DFT results

- amorphous InGaZnO4 (quenching rate = 3 K/ps) with one O atom replaced by F, at an O site originally bonded to In at 2.06 Å, In at 2.09 Å, In at 2.10 Å: HSE06 (relaxed in HSE06) (remark: a learned potential made the glass; not checked against measurements; one site in one model) reaction energy of filling the O vacancy (negative if favourable) (from ½F2, charge 0 when empty and +1 when filled, Fermi level at the conduction band minimum) -4.19 eV, reaction energy of filling the O vacancy (negative if favourable) (from ½F2, charge +2 when empty and +1 when filled, Fermi level at the conduction band minimum) -5.07 eV